First-principles data

Compound  System  Theory  Remark  Enthalpy of reaction at 298 K [eV]
reaction Co(CO)3(NO)(g) + Si2H6(g) → CoSi2(s) + 3 CO(g) + 3 H2(g) + NO(g)  -  ωB97M-V with measured sublimation enthalpies and rev-vdW-DF2's formation energy of the solid  this method missed its lab check  -1.40
reaction MoO2I2(g) + 2/3 NH3(g) → Mo(s) + 1/3 N2(g) + O2(g) + 2 HI(g)  -  ωB97M(2) with measured sublimation enthalpies  the same calculation in ωB97M-V missed its lab check  5.25
reaction Ru(EtCp)(dmpd)(g) + 4 H2(g) → Ru(s) + 7 C2H4(g)  dmpd: 2,4-dimethylpentadienyl  CCSD(T) with measured sublimation enthalpies  -  2.44
the reaction NiCp2(g) + 2 SiH3Cl(g) → NiSi(s) + 2 CpH(g) + SiCl2(g) + 2 H2(g)  -  ωB97M(2) with measured sublimation enthalpies and rev-vdW-DF2's formation energy of the solid  the same calculation in ωB97M-V missed its lab check  0.43
the reaction Ti(CH3CH(CH3)O)4(g) + 2 SiH3N(CH3)2(g) → TiSi2(s) + 4 CH3C(CH3)O(g) + 2 CH3NCH2(g) + 6 H2(g)  -  ωB97M(2) with measured sublimation enthalpies and rev-vdW-DF2's formation energy of the solid  the same calculation in ωB97M-V missed its lab check  7.21
reaction Ir(Me-amd)(CO)2(g) + 1/4 O2(g) → Ir(s) + CH3NC(CH3)NCH2(g) + 2 CO(g) + 1/2 H2O(g)  Me-amd: N,N'-dimethylacetamidinate  ωB97M-V with measured sublimation enthalpies  this method missed its lab check  0.46
overall reaction MoCl5(g) + (13/8) Si2H6(g) = MoSi2(s) + (5/4) SiCl4(g) + (39/8) H2(g)  -  ωB97M(2) with measured sublimation enthalpies and rev-vdW-DF2's formation energy of the solid  the same calculation in ωB97M-V missed its lab check  -6.70
reaction Ni(iPr-amd)2(g) + 6 SiH2Cl2(g) → NiSi2(s) + 2 CH3CH(CH3)NC(CH3)NC(CH3)CH3(g) + 4 SiHCl3(g) + 5 H2(g)  iPr-amd: N,N'-diisopropylacetamidinate  ωB97M-V with measured sublimation enthalpies and rev-vdW-DF2's formation energy of the solid  this method missed its lab check  -0.93
reaction Ni(acac)2(g) + AlI3(g) + 5/2 H2(g) → NiAl(s) + 2 CH3CCC(CH3)O(g) + 2 H2O(g) + 3 HI(g)  acac: acetylacetonate  CCSD(T) with measured sublimation enthalpies and rev-vdW-DF2's formation energy of the solid  -  4.92
reaction Rh(cod)Cp(g) + 1/4 CH3CH2OH(g) → Rh(s) + cod(g) + CpH(g) + 1/4 CH2CO(g)  cod: 1,5-cyclooctadiene  ωB97M(2) with measured sublimation enthalpies  the same calculation in ωB97M-V missed its lab check  1.08
the reaction 3 NiCp2(g) + 2 SiCl4(g) + 7 H2(g) → Ni3Si2(s) + 6 CpH(g) + 8 HCl(g)  -  ωB97M-V with measured sublimation enthalpies and rev-vdW-DF2's formation energy of the solid  this method missed its lab check  1.19
the reaction NbH3Cp2(g) + 4 SiH2Cl2(g) → NbSi2(s) + 2 SiCl2(g) + 5 C2H2(g) + 7/2 H2(g) + 4 HCl(g)  -  CCSD(T) with measured sublimation enthalpies and rev-vdW-DF2's formation energy of the solid  -  14.32